- ordered ZrGa1.5Al1.5 (Pmmm): r²SCAN bare plasma frequency ω_pl 6.32 eV, RMS Fermi velocity 7.74 ×10⁵ m/s, resistivity–mean free path product (ρλ) 10.4 ×10⁻¹⁶ Ω m², lowest free-carrier plasma energy 6.05 eV, ω_p,max 6.80 eV, ρλ product along the best axis 9.34 ×10⁻¹⁶ Ω m²
- Ta4Pd3S16 (C2/m): r²SCAN+rVV10 bare plasma frequency ω_pl 0.82 eV, RMS Fermi velocity 2.20 ×10⁵ m/s, resistivity–mean free path product (ρλ) 185 ×10⁻¹⁶ Ω m², lowest free-carrier plasma energy 0.29 eV, ω_p,max 1.23 eV, ρλ product along the best axis 94.1 ×10⁻¹⁶ Ω m²
- ZrTeSeS (P21/m): r²SCAN+rVV10 bare plasma frequency ω_pl 0.81 eV, RMS Fermi velocity 3.24 ×10⁵ m/s, resistivity–mean free path product (ρλ) 295 ×10⁻¹⁶ Ω m², lowest free-carrier plasma energy 0.34 eV, ω_p,max 1.17 eV, ρλ product along the best axis 203 ×10⁻¹⁶ Ω m²
- Pu2Rh3Al (R-3m): r²SCAN bare plasma frequency ω_pl 2.72 eV, RMS Fermi velocity 2.84 ×10⁵ m/s, resistivity–mean free path product (ρλ) 20.6 ×10⁻¹⁶ Ω m², lowest free-carrier plasma energy 2.56 eV, ω_p,max 3.02 eV, ρλ product along the best axis 17.4 ×10⁻¹⁶ Ω m²
- Y5Al (Cmmm): r²SCAN bare plasma frequency ω_pl 2.24 eV, RMS Fermi velocity 2.31 ×10⁵ m/s, resistivity–mean free path product (ρλ) 24.3 ×10⁻¹⁶ Ω m², lowest free-carrier plasma energy 1.62 eV, ω_p,max 2.55 eV, ρλ product along the best axis 18.3 ×10⁻¹⁶ Ω m²
- FePd4Au3 (P4/mmm): r²SCAN bare plasma frequency ω_pl 5.10 eV, RMS Fermi velocity 7.11 ×10⁵ m/s, resistivity–mean free path product (ρλ) 15.6 ×10⁻¹⁶ Ω m², lowest free-carrier plasma energy 4.92 eV, ω_p,max 5.19 eV, ρλ product along the best axis 14.4 ×10⁻¹⁶ Ω m²
- Sr6Zn5Ga (Cmmm): r²SCAN bare plasma frequency ω_pl 3.60 eV, RMS Fermi velocity 4.62 ×10⁵ m/s, resistivity–mean free path product (ρλ) 19.7 ×10⁻¹⁶ Ω m², lowest free-carrier plasma energy 3.51 eV, ω_p,max 3.65 eV, ρλ product along the best axis 18.9 ×10⁻¹⁶ Ω m²
- Cr2FeN (Cmcm): r²SCAN bare plasma frequency ω_pl 3.04 eV, RMS Fermi velocity 3.09 ×10⁵ m/s, resistivity–mean free path product (ρλ) 16.9 ×10⁻¹⁶ Ω m², lowest free-carrier plasma energy 1.03 eV, ω_p,max 4.89 eV, ρλ product along the best axis 6.73 ×10⁻¹⁶ Ω m²
- Ba3Pt2 (P-3m1): r²SCAN bare plasma frequency ω_pl 3.04 eV, RMS Fermi velocity 4.52 ×10⁵ m/s, resistivity–mean free path product (ρλ) 25.5 ×10⁻¹⁶ Ω m², lowest free-carrier plasma energy 3.02 eV, ω_p,max 3.06 eV, ρλ product along the best axis 24.9 ×10⁻¹⁶ Ω m²
- ZrGaAl (P-6m2): r²SCAN bare plasma frequency ω_pl 3.22 eV, RMS Fermi velocity 5.75 ×10⁵ m/s, resistivity–mean free path product (ρλ) 27.9 ×10⁻¹⁶ Ω m², lowest free-carrier plasma energy 2.94 eV, ω_p,max 3.71 eV, ρλ product along the best axis 21.8 ×10⁻¹⁶ Ω m²
- FeRuRh2 (I4/mmm): r²SCAN bare plasma frequency ω_pl 3.84 eV, RMS Fermi velocity 2.80 ×10⁵ m/s, resistivity–mean free path product (ρλ) 10.5 ×10⁻¹⁶ Ω m², lowest free-carrier plasma energy 3.55 eV, ω_p,max 3.98 eV, ρλ product along the best axis 9.97 ×10⁻¹⁶ Ω m²
- Mn5Si3 (I4mm): r²SCAN bare plasma frequency ω_pl 1.77 eV, RMS Fermi velocity 1.54 ×10⁵ m/s, resistivity–mean free path product (ρλ) 26.6 ×10⁻¹⁶ Ω m², lowest free-carrier plasma energy 1.48 eV, ω_p,max 1.90 eV, ρλ product along the best axis 22.7 ×10⁻¹⁶ Ω m²
- SrIrAs (P213): r²SCAN bare plasma frequency ω_pl 2.57 eV, RMS Fermi velocity 5.31 ×10⁵ m/s, resistivity–mean free path product (ρλ) 39.7 ×10⁻¹⁶ Ω m²
- Cs2CuMnSe4 (Fddd): r²SCAN+rVV10 bare plasma frequency ω_pl 0.31 eV, RMS Fermi velocity 1.48 ×10⁵ m/s, resistivity–mean free path product (ρλ) 843 ×10⁻¹⁶ Ω m², lowest free-carrier plasma energy 0.21 eV, ω_p,max 0.39 eV, ρλ product along the best axis 616 ×10⁻¹⁶ Ω m²
- Pd5CdAs (P4/mmm): r²SCAN bare plasma frequency ω_pl 4.81 eV, RMS Fermi velocity 6.97 ×10⁵ m/s, resistivity–mean free path product (ρλ) 15.5 ×10⁻¹⁶ Ω m², lowest free-carrier plasma energy 4.60 eV, ω_p,max 5.20 eV, ρλ product along the best axis 12.5 ×10⁻¹⁶ Ω m²
- Mn3Ni5 (Cmmm): r²SCAN bare plasma frequency ω_pl 3.62 eV, RMS Fermi velocity 3.03 ×10⁵ m/s, resistivity–mean free path product (ρλ) 13.6 ×10⁻¹⁶ Ω m², lowest free-carrier plasma energy 3.29 eV, ω_p,max 3.79 eV, ρλ product along the best axis 11.1 ×10⁻¹⁶ Ω m²
- Ag3In4 (P6/mmm): r²SCAN bare plasma frequency ω_pl 7.28 eV, RMS Fermi velocity 10.9 ×10⁵ m/s, resistivity–mean free path product (ρλ) 10.7 ×10⁻¹⁶ Ω m², lowest free-carrier plasma energy 6.75 eV, ω_p,max 8.24 eV, ρλ product along the best axis 8.63 ×10⁻¹⁶ Ω m²
- CaAg4Zn2Al (R-3m): r²SCAN bare plasma frequency ω_pl 6.83 eV, RMS Fermi velocity 10.6 ×10⁵ m/s, resistivity–mean free path product (ρλ) 11.5 ×10⁻¹⁶ Ω m², lowest free-carrier plasma energy 5.92 eV, ω_p,max 7.25 eV, ρλ product along the best axis 10.3 ×10⁻¹⁶ Ω m²
- Y2Cu2B2CN (P4mm): r²SCAN bare plasma frequency ω_pl 3.76 eV, RMS Fermi velocity 5.52 ×10⁵ m/s, resistivity–mean free path product (ρλ) 20.6 ×10⁻¹⁶ Ω m², lowest free-carrier plasma energy 2.75 eV, ω_p,max 4.17 eV, ρλ product along the best axis 17.2 ×10⁻¹⁶ Ω m²
- Co2ZnAl (P4/mmm): r²SCAN bare plasma frequency ω_pl 4.75 eV, RMS Fermi velocity 4.76 ×10⁵ m/s, resistivity–mean free path product (ρλ) 10.7 ×10⁻¹⁶ Ω m², lowest free-carrier plasma energy 4.52 eV, ω_p,max 4.85 eV, ρλ product along the best axis 10.2 ×10⁻¹⁶ Ω m²
- BaCaPt8B2 (P6/mmm): r²SCAN bare plasma frequency ω_pl 3.79 eV, RMS Fermi velocity 4.64 ×10⁵ m/s, resistivity–mean free path product (ρλ) 16.9 ×10⁻¹⁶ Ω m², lowest free-carrier plasma energy 2.96 eV, ω_p,max 5.06 eV, ρλ product along the best axis 10.3 ×10⁻¹⁶ Ω m²
- TiNiRhSn (I-4m2): r²SCAN bare plasma frequency ω_pl 1.48 eV, RMS Fermi velocity 2.65 ×10⁵ m/s, resistivity–mean free path product (ρλ) 65.7 ×10⁻¹⁶ Ω m², lowest free-carrier plasma energy 1.10 eV, ω_p,max 2.03 eV, ρλ product along the best axis 39.7 ×10⁻¹⁶ Ω m²
- Ti3Ru4Zn (P4/mmm): r²SCAN bare plasma frequency ω_pl 4.69 eV, RMS Fermi velocity 5.03 ×10⁵ m/s, resistivity–mean free path product (ρλ) 12.2 ×10⁻¹⁶ Ω m², lowest free-carrier plasma energy 4.52 eV, ω_p,max 4.78 eV, ρλ product along the best axis 12.2 ×10⁻¹⁶ Ω m²
- Na3Cr3VSe8 (R-3m): r²SCAN bare plasma frequency ω_pl 0.67 eV, RMS Fermi velocity 1.26 ×10⁵ m/s, resistivity–mean free path product (ρλ) 166 ×10⁻¹⁶ Ω m², lowest free-carrier plasma energy 0.15 eV, ω_p,max 0.81 eV, ρλ product along the best axis 115 ×10⁻¹⁶ Ω m²
- Sr3Au2Sn3 (Cmcm): r²SCAN bare plasma frequency ω_pl 3.01 eV, RMS Fermi velocity 4.91 ×10⁵ m/s, resistivity–mean free path product (ρλ) 28.1 ×10⁻¹⁶ Ω m², lowest free-carrier plasma energy 2.43 eV, ω_p,max 3.84 eV, ρλ product along the best axis 17.7 ×10⁻¹⁶ Ω m²
- CaZn2GaAl (I-4m2): r²SCAN bare plasma frequency ω_pl 6.31 eV, RMS Fermi velocity 9.29 ×10⁵ m/s, resistivity–mean free path product (ρλ) 11.8 ×10⁻¹⁶ Ω m², lowest free-carrier plasma energy 5.72 eV, ω_p,max 6.59 eV, ρλ product along the best axis 11.2 ×10⁻¹⁶ Ω m²
- Ti2Ta4W3 (P-3m1): r²SCAN bare plasma frequency ω_pl 4.81 eV, RMS Fermi velocity 4.11 ×10⁵ m/s, resistivity–mean free path product (ρλ) 9.66 ×10⁻¹⁶ Ω m², lowest free-carrier plasma energy 4.56 eV, ω_p,max 4.93 eV, ρλ product along the best axis 9.13 ×10⁻¹⁶ Ω m²
- YScGa4 (F-43m): r²SCAN bare plasma frequency ω_pl 4.14 eV, RMS Fermi velocity 6.03 ×10⁵ m/s, resistivity–mean free path product (ρλ) 18.3 ×10⁻¹⁶ Ω m²
- Ta4Nb3Au (Pmmm): r²SCAN bare plasma frequency ω_pl 5.10 eV, RMS Fermi velocity 4.64 ×10⁵ m/s, resistivity–mean free path product (ρλ) 9.29 ×10⁻¹⁶ Ω m², lowest free-carrier plasma energy 4.30 eV, ω_p,max 5.86 eV, ρλ product along the best axis 7.10 ×10⁻¹⁶ Ω m²
- Hf4MoAu3 (P4/mmm): r²SCAN bare plasma frequency ω_pl 4.12 eV, RMS Fermi velocity 3.99 ×10⁵ m/s, resistivity–mean free path product (ρλ) 12.2 ×10⁻¹⁶ Ω m², lowest free-carrier plasma energy 3.67 eV, ω_p,max 4.33 eV, ρλ product along the best axis 11.2 ×10⁻¹⁶ Ω m²
- SrIr2B2 (Fddd): r²SCAN bare plasma frequency ω_pl 2.34 eV, RMS Fermi velocity 4.42 ×10⁵ m/s, resistivity–mean free path product (ρλ) 41.8 ×10⁻¹⁶ Ω m², lowest free-carrier plasma energy 1.85 eV, ω_p,max 2.77 eV, ρλ product along the best axis 28.6 ×10⁻¹⁶ Ω m²
- Sc5Ru4Hg (P4/mmm): r²SCAN bare plasma frequency ω_pl 5.56 eV, RMS Fermi velocity 6.15 ×10⁵ m/s, resistivity–mean free path product (ρλ) 10.3 ×10⁻¹⁶ Ω m², lowest free-carrier plasma energy 4.93 eV, ω_p,max 5.85 eV, ρλ product along the best axis 9.25 ×10⁻¹⁶ Ω m²